Calculated properties

Crystal, Space group, Case, Functional, Remark, Result
NbTiB₃, Cmcm, H at an interstitial site (Hᵢ), DFT-r2SCAN, -, interstitial hydrogen binding energy -0.66 eV; excess volume of the cell with one added H atom over the pristine cell 2.2 Å³; change in total magnetic moment of the cell on adding one H atom 0.00 Bohr magnetons
ordered W₀.₈₇₅Mo₀.₁₂₅, Im3̄m, H at an interstitial site (Hᵢ), DFT-r2SCAN, -, interstitial hydrogen binding energy -0.84 eV; excess volume of the cell with one added H atom over the pristine cell 2.7 Å³; change in total magnetic moment of the cell on adding one H atom 0.00 Bohr magnetons
Ni₅Ge₂, P6₃cm, H at an interstitial site (Hᵢ), DFT-r2SCAN, -, interstitial hydrogen binding energy -0.35 eV; excess volume of the cell with one added H atom over the pristine cell 2.6 Å³; change in total magnetic moment of the cell on adding one H atom 0.00 Bohr magnetons
Ta₂Ti₄C₅, C2/m, H at an interstitial site (Hᵢ), DFT-r2SCAN, -, interstitial hydrogen binding energy 0.55 eV; excess volume of the cell with one added H atom over the pristine cell 0.3 Å³; change in total magnetic moment of the cell on adding one H atom 0.00 Bohr magnetons
Ti₇SiN₈, Fm3̄m, H at an interstitial site (Hᵢ), DFT-r2SCAN, -, interstitial hydrogen binding energy -1.60 eV; excess volume of the cell with one added H atom over the pristine cell 4.7 Å³; change in total magnetic moment of the cell on adding one H atom 0.00 Bohr magnetons
Ni₅SrAs₃, Cmcm, H at an interstitial site (Hᵢ), DFT-r2SCAN, in a cell of 36 atoms, interstitial hydrogen binding energy -0.17 eV; excess volume of the cell with one added H atom over the pristine cell 3.6 Å³
ordered InAs₀.₅P₀.₅, P4̄m2, H at an interstitial site (Hᵢ), r2SCAN+rVV10, may include the filling of a band, interstitial hydrogen binding energy -1.53 eV
TbAgAl2, Cmcm, interstitial H, DFT-r2SCAN, 4f moments left out, interstitial hydrogen binding energy 0.02 eV; excess volume of the cell with one added H atom over the pristine cell 2.5 Å³; change in total magnetic moment of the cell on adding one H atom 0.00 Bohr magnetons